Ti3VC3 [#63] by HISS => density of electronic states g(E) within roughly 0.4 eV on either side of the Fermi level 0.281 states/eV per atom